Within r2SCAN, HfPt₆Sn (R3̄m, #166) is found to have a density of 18.79 g/cm^3, a formation energy ΔEcp relative to the most competing phases of 7 meV atom⁻¹, an E_coh per atom of 6.24 eV atom⁻¹ and a N(EF) of 0.22 per eV per atom. Within r2SCAN, LiMgTaO₄ (P4₁22, #91) is found to have a density of 5.87 g/cm^3, a formation energy ΔEcp relative to the most competing phases of 15 meV atom⁻¹ and an E_coh per atom of 6.17 eV atom⁻¹.